Calculated properties

Formula  System  Functional  Remark  net growth per cycle (GPC) of Rh at 200 °C [atoms/nm²]
thermal ALD of Rh on the Rh(111) surface from alternating pulses of [RhCl(CO)2]2 and HCOOH  doses: 10 Pa for 2 s then 100 Pa for 10 s, with 5 s purges  a mean-field microkinetic model on rev-vdW-DF2 (worse than guessing on published processes)  this model missed its lab check; the model has no sink for the precursor's carbon, so any that stays limits growth; self-limited growth  7.4